Al1 Bi1 Br1 S4 Sb1 (Cm, #8), biaxial ε∥ = -0.8%, (001) plane / r2SCAN+D3(BJ) / lowest zone-center optical phonon frequency (negative if imaginary): 52.56 1/cm
Nb1 O4 Sb1 (Cmc21, #36) / DFT-HSE06 / E_form: -2.10 eV/atom
Ru1 Ta2 Ti2 (I4/mmm, #139) / BLYP / electronic DOS in a window of about ±0.2 eV centered on the Fermi energy: 1.383 states/eV per atom
Al1 As1 Ga2 P2 (I-4m2, #119) / DFT-r2SCAN / lowest zone-center optical phonon frequency (negative if imaginary): 88.73 1/cm / isotropic average of the lattice thermal conductivity tensor at 300 K: 32.92 W m-1 K-1 / in-plane (⊥ c) lattice thermal conductivity at 300 K: 36.81 W m-1 K-1 / mean κ_lat of the monoisotopic crystal at T = 300 K: 33.52 W m-1 K-1
Ag5 Ba2 S1 Sb1 Se5 (Cm, #8) / DFT-r2SCAN / V/N: 25.6 Å³ per atom
Fe1 P1 Se1 (Pmn21, #31) / DFT-PBEsol / V/N: 14.3 Å³ per atom
Al1 Mo2 Rh1 Ru4 (R-3m, #166) / MACE-MPA-0 (machine-learned potential) (remark: without LO-TO splitting) / highest Γ-point phonon frequency: 402 1/cm
B2 Rh2 Y1 (Fddd, #70) / PET-OMAD-S (machine-learned potential) / K0: 179 GPa
H6 Mg2 Sr1 (P4/mmm, #123), under 4 GPa pressure / DFT-HSE06 / lowest zone-center optical phonon frequency (negative if imaginary): 174.6 1/cm
Cu2Ag (Fd-3m) / PET-OMat-S (machine-learned potential) (remark: without LO-TO splitting) / highest Γ-point phonon frequency: 317 1/cm
Cu1 Hf2 N1 Zr1 (P4/mmm, #123) / DFT-HSE06 (remark: without LO-TO splitting) / highest Γ-point phonon frequency: 625 1/cm
Ag1 Br4 H2 Rb1 (I222, #23) / MN12-SX / theoretical band-gap energy: 3.69 eV
Br6 In1 Rh1 (C2, #5) / DFT (LDA) (remark: doubtful: it includes the strain energy of another functional's geometry) / E_form: -0.96 eV/atom
ordered In0.5Al0.5As0.5Sb0.5 (Pmm2, #25), under 1 GPa pressure / GLLB-SC / theoretical band-gap energy: 0.64 eV
Pb1 Y1 (Cmcm, #63) / DFT-HSE06 / lowest zone-center optical phonon frequency (negative if imaginary): 41.74 1/cm
ordered MgSe0.5Te0.5 (P4/mmm, #123) / DFT-PBEsol / V/N: 23.1 Å³ per atom